{"compound": "polar orthorhombic (Pca21) HfO₂ with S on 6.25% of the anion sites", "system": "stress-free, Hf32O60S4 cell", "method": "r²SCAN+rVV10", "remark": "not checked against measurements", "K_VRH [GPa]": 212, "Hill shear modulus, GH [GPa]": 97}
{"compound": "bare CoSi2(111), ending in a Si-Co-Si trilayer", "system": "surface Co atom (bonded to 7 Si, and to I of the adsorbate; 0.5 Å below the adsorbate-free surface's top heavy atom; one of 2 alike) beside intact adsorbed TiI4, coverage 0.91 per nm²", "method": "PBEsol ΔSCF on r²SCAN+rVV10 geometries", "remark": "its lab check passed, but had no case like this; partly dissociated, with a bond stretched by over 18%; at best metastable, as a reacted form is lower", "Co 2p3/2 binding energy shift relative to the substrate peak [eV]": -0.21}
{"compound": "MgO", "system": "boron–scandium complex (B_{Mg}–Sc_{Mg}), charge 0, atom: Sc with 6 O at 2.02 to 2.48 Å, part of the defect", "method": "PBEsol ΔSCF on r²SCAN geometries", "remark": "such values missed their lab check, which had only other elements; less sure, as charge may have moved towards the hole", "Sc 2p core-level binding energy shift relative to substitutional Sc on the Mg site in charge state +1 [eV]": -1.86}
{"compound": "AlN(0001) with 3/4 ML of F (1 ML = one per top-layer Al atom)", "system": "Cl atom (bonded to Zr, and to Al of the surface; one of 2 alike) of intact adsorbed ZrCl4, coverage 1.00 per nm²", "method": "r²SCAN ΔSCF on r²SCAN+rVV10 geometries", "remark": "its lab check passed, but had no case like this; the slab has an unscreened polarization field; the slab's own field lowers the top's lines by roughly 0.55 eV against the substrate's; a bond of the surface opens", "Cl 2p3/2 binding energy (referenced to the vacuum level of the adsorbate-free surface, calibrated to one measured line) [eV]": 205.58}
{"compound": "Os2Al3", "space_group": "I4/mmm", "system": "free-standing 0.75 nm diameter [100] nanowire, 10 atoms per repeat, as Al6Os4, 300 K, current along the wire", "method": "r²SCAN", "remark": "not checked against measurements; magnetic here, unlike the bulk, perhaps spuriously; functionals differ widely on its moments; another spin state competes; another spin state is nearly tied, and may conduct very differently", "conductance in the ballistic limit [G₀]": 3.93, "area-normalized ballistic conductance [×10¹⁵ S/m²]": 0.693, "per-area ballistic conductance ratio (G/A)/(G/A)_bulk": 1.30, "(σ/τ)/(σ/τ)_bulk at equal constant τ": 0.979, "majority-spin ballistic conductance fraction G_maj/(G_maj + G_min) [%]": 51}
{"compound": "WF₆ adsorbed on a fluorinated α-Al₂O₃(0001) surface bearing 5.1 terminal F/nm² and 5.1 bridging F/nm²", "system": "coverage 0.73 per nm², intact", "method": "ωB97M-V//r²SCAN+rVV10", "remark": "not checked against measurements", "Ead (negative values indicate attraction to the surface) [eV]": -0.65}
{"compound": "near-interface O vacancy complexed with 2 F atoms for SiO₂ on the polar faces of Al₀.₂₅Ga₀.₇₅N", "system": "1.0 Å into the amorphous SiO2 from interface 1, the metal face, (0001), of Al0.25Ga0.75N against SiO2", "method": "r²SCAN", "remark": "one site in one model; not checked against measurements", "binding energy against dissociation into 2 free F atoms (positive = bound), with charge +1 conserved [eV]": 9.40, "binding energy against dissociation into 2 free F atoms (positive = bound), with charge 0 conserved [eV]": 11.96, "binding energy of 2 F atoms with respect to free atoms, positive for bound, Fermi level at the Al₀.₂₅Ga₀.₇₅N conduction-band edge [eV]": 11.96}
{"compound": "solute Ru at the Σ11 (332) [11̄0] symmetric tilt boundary of a bcc Mo bicrystal", "system": "1.07 solute atoms per nm²", "method": "RPBE", "remark": "the same calculation in r2SCAN missed its lab check", "most negative segregation energy among the sites, from the most stable site in bulk Mo (negative = attractive) [eV]": -1.20}
{"compound": "an O vacancy near the interface of Hf0.5Zr0.5O2/SiO2 on Si(001)", "system": "2.7 Å into the amorphous Hf0.5Zr0.5O2 from interface 2, the first interface of SiO2 with Hf0.5Zr0.5O2, at a site bonded to 1 Hf + 2 Zr", "method": "HSE06", "remark": "one site in one model; this method missed its lab check", "isotropic hyperfine coupling constant A_iso of the 91Zr nucleus with the most spin density, charge state +1 [MHz]": -117.0}
{"compound": "gaseous SeCl(NiPr2)", "system": "name: chloro(diisopropylamido)selenium", "method": "G0W0@ωB97X-D3(BJ)//ωB97X-D3(BJ)", "remark": "not checked against measurements", "BE of occupied level 15 (levels counted from the highest, degeneracies grouped) [eV]": 20.2, "BE of occupied level 16 (levels counted from the highest, degeneracies grouped) [eV]": 21.2, "BE of occupied level 17 (levels counted from the highest, degeneracies grouped) [eV]": 22.6, "BE of occupied level 18 (levels counted from the highest, degeneracies grouped) [eV]": 23.9, "BE of occupied level 19 (levels counted from the highest, degeneracies grouped) [eV]": 25.0, "BE of occupied level 20 (levels counted from the highest, degeneracies grouped) [eV]": 25.3}
{"compound": "beta-Ga₂O₃", "system": "sulfur dopant on an oxygen site (S_{O}), charge +1, spin 1/2, on the O site with 3 Ga at a mean 1.91 Å, about C1 symmetry, nucleus: O with 3 Ga at 1.85 to 1.92 Å, 3.24 Å from the atom with the most spin", "method": "r²SCAN on HSE06 geometries", "remark": "this charge is never the stable one; in a test radical the isotropic part was over 25% off the all-electron value", "¹⁷O A_iso [MHz]": -11.4, "uniaxial hyperfine constant b of the oxygen-17 nucleus (A∥ = a + 2b) [MHz]": -5.34}
{"compound": "GaSb", "space_group": "F4̄3m", "system": "boron on the gallium sublattice at the Ga-core 90° Shockley partial dislocation, Burgers vector 1/6⟨112⟩, line along ⟨110⟩, glide plane (111), core structure: glide set, with the double-period reconstruction, one defect per 17.3 Å of line", "method": "HSE06 on r²SCAN geometries", "remark": "the same calculation in r2SCAN missed its lab check in Si; an electronic state is unsure", "Eb to the dislocation (Eb > 0 attractive), EF − E_VBM = 0.1 eV [eV]": 0.46, "Eb to the dislocation (Eb > 0 attractive), EF − E_VBM = 0.68 eV [eV]": 0.46}
{"compound": "reaction Rh(Me-amd)(CO)* → Rh(Me-amd)* + CO* on Si-terminated MnP-type RhSi(011) (axes b < a < c) precovered with 15.2 Si per nm²", "system": "1.58 nm² cell, Me-amd: N,N'-dimethylacetamidinate", "method": "rev-vdW-DF2", "remark": "this method puts whole depositions too far uphill; the surface itself rearranges; an adsorbed state may be short-lived", "energy change of the surface reaction, each species adsorbed on its own [eV]": 0.65}
{"compound": "2×1-reconstructed (100) face of silicon with one hydrogen atom chemisorbed on every dimer atom", "system": "band of the C-C stretch of CH bonded to two C and Hf (mixed with the bend of CH bonded to two C and Hf; C-C stretch of CH3 bonded to C; the 3rd highest in wavenumber of 3 such; one mode per cell) at the reacting site after the step Si-H* + Hf(MeCp)2Me(OMe) → Si-Hf(MeCp)2(OMe)* + CH4, 1.2 nm² cell", "method": "rev-vdW-DF2", "remark": "the product may have lower forms", "band position (harmonic approximation) [cm^-1]": 1237}
{"compound": "Si2N2O", "space_group": "Cmc21", "system": "sinoite structure, axes c < b < a, in shear on (100) along [001], other stresses relaxed", "method": "r²SCAN", "strain energy at 21% shear strain [meV atom⁻¹]": 106.4, "strain energy at 24.5% shear strain [meV atom⁻¹]": 145.2, "strain energy at 28% shear strain [meV atom⁻¹]": 189.7, "strain energy at 31.5% shear strain [meV atom⁻¹]": 238.6, "strain energy at 32.4% shear strain [meV atom⁻¹]": 252.1, "strain energy at 33.2% shear strain [meV atom⁻¹]": 263.8}
{"compound": "tetragonal MgF₂", "system": "interstitial silver atom (Agᵢ)", "method": "DD-RSH-CAM", "remark": "a lower state may be missing; the guest may have taken a host atom's site; this method missed its lab check on levels", "0–0 transition energy for electron capture starting from charge state +2 [eV]": 8.99, "dFC (electron capture, initial charge state +2) [eV]": 2.17, "mean phonon energy of the q → q − 1 electron-capture transition with q = +2 [meV]": 61, "lower bound on the Huang–Rhys factor S for electron capture in charge state +2": 35.4, "classical ΔEb for nonradiative electron capture at charge +2 [eV]": 5.37, "PL peak position for radiative electron capture by the +2 charge state [eV]": 6.82}
{"compound": "Rh(cyclo[C(CHCH3)CHCHCHCH])(cod) adsorbed on Rh(211)", "system": "cod: 1,5-cyclooctadiene", "method": "RPBE//rev-vdW-DF2", "remark": "the same calculation in rev-vdW-DF2 missed its lab check; a bond is so stretched that an adsorbate may be little more than its pieces; an adsorbate's ring lies on the surface, and has nearly left its metal; some starts fell apart, so it may be short-lived", "formation energy relative to Rh(s), CH₄(g) and H₂(g) [eV]": 16.91}
{"compound": "oxidation of the Si–Si bond in the silicon cluster model Si(OH)₃–SiH₂F by aqueous peracetic acid", "system": "3 further explicit waters, etchant at 1 mol/L, multistep oxidation", "method": "ωB97M-V/C-PCM//B3LYP-D4", "remark": "this method missed its lab check; the change with temperature is unreliable; a lower path may exist", "log10 of the pseudo-first-order Eyring rate constant per bond in s⁻¹ at 80 °C and 1 mol/L etchant": 1.8}
{"compound": "near-interface V_O(H)_2 defect in the SiO₂/4H-SiC(112̄0) stack", "system": "0.6 Å into the amorphous SiO2 from interface 1", "method": "HSE06", "remark": "one site in one model; the passivant doesn't stay bonded at the defect; involves a charge that breaks a bond of the interface's own; not checked against measurements", "binding energy (positive if bound) relative to 2 separate atoms of interstitial H 2.1 Å into the amorphous SiO2 (Fermi level at mid-gap of 4H-SiC) [eV]": 1.30, "binding energy (positive if bound) relative to 2 separate atoms of interstitial H 2.1 Å into the amorphous SiO2 (Fermi level at the CBM of 4H-SiC) [eV]": -0.95}
{"compound": "Ta4N3", "space_group": "I4/mmm", "system": "interstitial Ge, vacancy-ordered rock-salt structure", "method": "PBEsol on r²SCAN geometries", "remark": "not checked against measurements", "solution energy of Ge relative to bulk Ge [eV]": 4.21}
{"compound": "monoclinic ZrO2", "space_group": "P21/c", "system": "interstitial Zr, net spin 0 μB at charge +2 and 1 μB at charge +1", "method": "r²SCAN + one-dimensional multiphonon theory with HSE06 coupling", "remark": "a lower electronic state was found; from an extrapolated curve; near or past the s-wave limit, so it only shows fast capture; such values missed their lab check badly, and real capture can be far faster", "σn(T = 300 K) for direct multiphonon capture of an electron at a defect of charge +2 [cm²]": 5.5e-13}
{"compound": "TiN", "space_group": "Fm3̄m", "system": "open step edge running parallel to [112̄] on Ti-terminated (111) terraces, unreconstructed, one layer high, from the vicinal (153) surface with terraces 4.5 Å wide, second lowest-energy edge termination in PBEsol at midway chemical potentials, whose least coordinated atom is Ti with 2 neighbours, stoichiometric", "method": "r²SCAN+rVV10 on rescaled PBEsol geometries", "remark": "this method missed its lab check; run without spin, though a magnetic state lies lower; the unreconstructed terrace may be unstable against steps", "step formation energy E_step per unit cell along the step [meV]": 681, "ledge energy per unit length [meV/Å]": 131.4}
{"compound": "gas-phase dissociative electron attachment e⁻ + Fe(CO)3(py) → Fe(CO)2(py)⁻ + CO", "system": "py: pyridine", "method": "B2GP-PLYP-D3(BJ)//ωB97X-D3(BJ)", "remark": "not checked against measurements; spin-contaminated; a ground state's spin is unsure", "minimum energy thermochemically required for the reaction at 0 K [eV]": 1.04}
{"compound": "fcc Ir Σ9 (221)[11̄0] symmetrical tilt grain boundary with Ru impurity", "system": "substituting for Ir 1.7 Å from the boundary plane, one solute atom per 0.89 nm²", "method": "r²SCAN", "remark": "this method missed its lab check", "segregation energy ΔE_seg from a bulk Ir substitutional site (negative if bound) [eV]": 0.11}